Relaxed structures from a DFT study of Ca on Ga's site next to Fe on Ga's site in GaN (P63mc)

They can include metastable forms, forms that only their symmetry keeps from distorting, and reference structures, such as a clean host or a free molecule. Many lattices were held, and may come from another functional. Learned potentials proposed many of the starting structures, and made any amorphous part.

A supercell with the defect (1 Ca, 1 Fe, 76 Ga and 78 N atoms, net moment 4 μB), relaxed in HSE06:
156
Lattice="11.1438 -2.7574 5.1846 -1.592 -8.2721 10.3692 6.3679 -5.5148 -10.3692" pbc="T T T"
N 7.965 -6.428 -8.403
Ga 6.368 -7.35 -7.781
N 9.555 -7.356 -5.824
N 12.742 -7.361 -5.834
N 6.383 -7.337 -5.818
N 4.788 -4.596 -5.817
Ga 6.384 -9.175 -5.184
Ga 4.78 -6.434 -5.187
Ga 7.973 -6.429 -5.204
Ga 11.153 -6.444 -5.2
N 11.151 -6.461 -3.258
N 6.37 -9.193 -3.23
N 9.551 -9.196 -3.231
N 12.735 -9.197 -3.224
N 15.921 -9.192 -3.231
N 4.776 -6.434 -3.23
N 7.969 -6.449 -3.222
N 3.177 -3.673 -3.235
N 6.355 -3.658 -3.222
Ga 4.773 -10.119 -2.594
Ga 7.958 -10.114 -2.591
Ga 11.144 -10.111 -2.589
Ga 14.333 -10.114 -2.595
Ga 6.349 -7.369 -2.585
Ga 9.576 -7.366 -2.59
Ga 12.743 -7.362 -2.585
Ga 15.92 -7.356 -2.595
Ga 4.748 -4.602 -2.588
Fe 7.91 -4.621 -2.644
N 7.634 -4.778 -0.849
N 11.355 -4.715 -0.724
N 6.364 -12.868 -0.635
N 4.763 -10.128 -0.639
N 7.958 -10.114 -0.636
N 11.136 -10.098 -0.637
N 14.342 -10.116 -0.64
N 3.169 -7.363 -0.641
N 6.318 -7.412 -0.641
N 12.768 -7.398 -0.637
N 9.55 -7.345 -0.639
N 4.695 -4.608 -0.643
N 3.183 -1.836 -0.634
Ca 9.494 -3.711 -0.084
Ga 4.771 -11.957 0.011
Ga 7.955 -11.952 0
Ga 14.334 -11.951 -0.007
Ga 11.127 -11.93 0.005
Ga 6.349 -9.232 0.005
Ga 9.548 -9.191 0.001
Ga 12.749 -9.213 0
Ga 7.904 -6.527 -0.016
Ga 11.191 -6.458 -0.006
Ga 4.75 -6.447 -0.001
Ga 14.333 -6.432 -0.008
Ga 3.135 -3.671 0.004
Ga 6.252 -3.673 -0.014
Ga 1.593 -0.915 0.011
N 4.771 -6.434 1.95
N 7.951 -6.425 1.929
N 6.368 -3.685 1.931
N 9.553 -14.707 1.955
N 14.329 -11.951 1.951
N 4.78 -11.949 1.967
N 7.961 -11.947 1.956
N 11.138 -11.945 1.957
N 3.188 -9.191 1.95
N 6.368 -9.195 1.957
N 9.547 -9.186 1.953
N 12.738 -9.196 1.953
N 1.592 -6.433 1.953
N 11.145 -6.434 1.951
N 3.177 -3.675 1.956
N 9.545 -3.68 2.152
Ga 6.373 -12.864 2.596
Ga 9.552 -12.867 2.594
Ga 12.735 -12.868 2.589
Ga 4.774 -10.11 2.592
Ga 7.962 -10.11 2.594
Ga 11.143 -10.106 2.587
Ga 14.323 -10.118 2.591
Ga 3.18 -7.355 2.592
Ga 6.362 -7.352 2.585
Ga 12.729 -7.355 2.59
Ga 9.552 -7.342 2.581
Ga 1.588 -4.598 2.598
Ga 4.769 -4.598 2.589
Ga 7.958 -4.595 2.635
Ga 11.144 -4.593 2.622
Ga 3.186 -1.839 2.591
Ga 6.378 -1.839 2.58
N 12.733 -12.87 4.54
N 1.648 -10.11 4.546
N 4.79 -10.108 4.545
N 7.965 -10.109 4.55
N 11.143 -10.107 4.534
N 12.711 -7.359 4.544
N 3.189 -7.349 4.546
N 6.366 -7.348 4.535
N 9.541 -7.344 4.535
N 1.598 -4.595 4.55
N 4.776 -4.592 4.541
N 14.323 -15.611 4.581
N 6.38 -12.859 4.558
N 9.552 -12.869 4.551
N 7.938 -4.609 4.582
N 11.16 -4.604 4.582
Ga 12.732 -14.703 5.193
Ga 14.321 -11.957 5.182
Ga 4.78 -11.941 5.165
Ga 7.972 -11.941 5.192
Ga 11.15 -11.943 5.17
Ga 3.206 -9.185 5.189
Ga 6.371 -9.182 5.171
Ga 9.56 -9.181 5.169
Ga 12.728 -9.194 5.184
Ga 1.59 -6.436 5.184
Ga 4.776 -6.429 5.181
Ga 7.953 -6.441 5.198
Ga 11.132 -6.436 5.194
Ga 3.186 -3.68 5.184
Ga 6.362 -3.677 5.197
Ga 9.55 -3.678 5.166
N 12.733 -14.704 7.147
N 11.16 -11.939 7.111
N 3.183 -9.185 7.143
N 6.35 -9.172 7.113
N 9.568 -9.182 7.11
N 1.588 -6.434 7.139
N 4.771 -6.428 7.134
N 7.961 -6.442 7.147
N 11.145 -6.433 7.146
N 7.936 -11.962 7.172
Ga 9.605 -12.903 7.759
Ga 12.74 -12.865 7.782
Ga 1.588 -10.107 7.777
Ga 4.777 -10.08 7.782
Ga 11.142 -10.112 7.775
Ga 7.957 -10.047 7.76
Ga -0.006 -7.357 7.773
Ga 9.556 -7.353 7.787
Ga 3.18 -7.346 7.776
Ga 6.362 -7.342 7.782
N 7.96 -9.87 9.646
N 4.777 -10.109 9.734
N 11.146 -10.111 9.729
N 3.179 -7.35 9.731
N 6.34 -7.302 9.731
N 9.582 -7.31 9.733
Ga 11.184 -11.965 10.36
Ga 3.179 -9.184 10.37
Ga 9.559 -9.153 10.36
Ga 6.37 -9.138 10.363
N 11.146 -11.951 12.324
N 6.369 -9.187 12.321
N 9.551 -9.191 12.323
Ga 7.96 -10.112 12.991

A supercell with the defect (1 Ca, 1 Fe, 76 Ga and 78 N atoms, net moment 6 μB), relaxed in HSE06:
156
Lattice="11.1438 -2.7574 5.1846 -1.592 -8.2721 10.3692 6.3679 -5.5148 -10.3692" pbc="T T T"
N 7.96 -6.669 -8.488
Ga 6.358 -7.391 -7.786
N 6.361 -7.356 -5.826
N 9.546 -7.361 -5.822
N 12.718 -7.356 -5.826
N 4.767 -4.595 -5.825
Ga 6.365 -9.187 -5.194
Ga 4.777 -6.432 -5.191
Ga 7.952 -6.433 -5.166
Ga 11.129 -6.444 -5.177
N 6.366 -9.188 -3.242
N 9.558 -9.192 -3.236
N 12.73 -9.194 -3.231
N 15.913 -9.192 -3.232
N 7.951 -6.454 -3.205
N 4.774 -6.434 -3.232
N 11.122 -6.432 -3.226
N 3.18 -3.681 -3.236
N 6.348 -3.67 -3.205
Ga 4.78 -10.101 -2.603
Ga 7.96 -10.094 -2.621
Ga 11.144 -10.115 -2.598
Ga 14.325 -10.111 -2.596
Ga 6.36 -7.355 -2.586
Ga 9.541 -7.355 -2.588
Ga 12.706 -7.357 -2.59
Ga 15.867 -7.341 -2.601
Ga 4.769 -4.598 -2.587
Ga 7.951 -4.601 -2.611
N 4.769 -10.061 -0.663
N 7.966 -10.082 -0.666
N 3.207 -1.86 -0.66
N 6.399 -12.882 -0.576
N 11.145 -10.112 -0.64
N 14.326 -10.111 -0.641
N 6.367 -7.351 -0.631
N 12.728 -7.356 -0.637
N 3.173 -7.342 -0.64
N 9.554 -7.347 -0.634
N 4.776 -4.606 -0.634
N 7.959 -4.597 -0.645
N 11.148 -4.595 -0.627
Ga 8.014 -11.926 -0.13
Fe 4.716 -11.919 -0.028
Ga 11.165 -11.948 -0.013
Ga 14.332 -11.946 -0.006
Ga 3.175 -9.176 0.007
Ga 6.365 -9.187 -0.006
Ga 9.563 -9.178 -0.012
Ga 12.739 -9.19 -0.002
Ga 4.772 -6.439 0.002
Ga 7.958 -6.429 -0.005
Ga 11.146 -6.432 0.001
Ga 14.324 -6.437 -0.004
Ga 3.189 -3.689 0.004
Ga 6.369 -3.683 -0.007
Ga 9.547 -3.681 -0.008
Ga 1.596 -0.988 -0.01
N 8.314 -11.749 1.823
N 11.189 -11.938 1.947
N 14.333 -11.943 1.946
N 4.552 -11.821 1.858
N 9.585 -9.158 1.946
N 9.547 -3.683 1.943
N 9.544 -14.712 1.954
N 6.365 -9.203 1.955
N 12.741 -9.186 1.953
N 3.146 -9.144 1.956
N 4.777 -6.45 1.957
N 1.575 -6.428 1.956
N 7.958 -6.437 1.953
N 11.15 -6.428 1.951
N 3.206 -3.73 1.955
N 6.37 -3.683 1.951
Ca 6.429 -12.821 2.476
Ga 9.672 -12.91 2.628
Ga 12.77 -12.875 2.6
Ga 4.72 -10.077 2.589
Ga 11.162 -10.1 2.598
Ga 14.331 -10.106 2.592
Ga 7.991 -9.993 2.627
Ga 6.364 -7.353 2.593
Ga 3.165 -7.33 2.599
Ga 9.562 -7.32 2.597
Ga 12.737 -7.348 2.594
Ga 1.582 -4.595 2.59
Ga 4.789 -4.617 2.594
Ga 7.959 -4.598 2.593
Ga 11.138 -4.592 2.583
Ga 3.178 -1.899 2.59
Ga 6.369 -1.853 2.592
N 14.277 -15.647 4.519
N 12.733 -12.867 4.549
N 1.586 -10.111 4.547
N 4.769 -10.108 4.545
N 11.139 -10.11 4.548
N 6.366 -7.362 4.545
N 9.546 -7.358 4.545
N 12.73 -7.349 4.547
N 1.59 -4.597 4.549
N 4.778 -4.602 4.546
N 7.952 -4.606 4.545
N 11.124 -4.605 4.524
N 9.553 -12.869 4.556
N 7.959 -10.111 4.554
N 3.177 -7.347 4.554
N 6.37 -12.865 4.714
Ga 12.717 -14.71 5.19
Ga 4.773 -11.953 5.205
Ga 7.953 -11.953 5.231
Ga 11.147 -11.945 5.198
Ga 3.179 -9.192 5.178
Ga 6.356 -9.197 5.192
Ga 9.554 -9.19 5.198
Ga 12.731 -9.184 5.189
Ga 1.585 -6.432 5.191
Ga 4.777 -6.436 5.18
Ga 7.955 -6.439 5.187
Ga 11.137 -6.435 5.191
Ga 3.186 -3.68 5.179
Ga 6.366 -3.679 5.184
Ga 9.545 -3.682 5.184
N 12.675 -14.703 7.139
N 11.133 -11.945 7.145
N 3.184 -9.195 7.129
N 6.364 -9.197 7.144
N 9.54 -9.203 7.145
N 11.113 -6.476 7.14
N 4.781 -6.436 7.132
N 7.954 -6.438 7.139
N 7.97 -11.943 7.177
N 1.589 -6.434 7.154
Ga 3.197 -7.362 7.748
Ga 9.552 -12.87 7.792
Ga 12.724 -12.867 7.775
Ga 1.598 -10.118 7.767
Ga 4.77 -10.113 7.784
Ga 7.955 -10.112 7.794
Ga 11.136 -10.11 7.784
Ga -0.001 -7.358 7.803
Ga 6.368 -7.357 7.773
Ga 9.536 -7.371 7.783
N 4.778 -10.111 9.738
N 7.96 -10.107 9.746
N 11.141 -10.11 9.739
N 3.222 -7.366 9.702
N 6.377 -7.356 9.726
N 9.549 -7.361 9.737
Ga 11.145 -11.946 10.377
Ga 3.184 -9.2 10.362
Ga 6.366 -9.191 10.37
Ga 9.553 -9.194 10.383
N 11.146 -11.944 12.335
N 6.36 -9.189 12.321
N 9.553 -9.196 12.342
Ga 7.946 -10.122 12.95
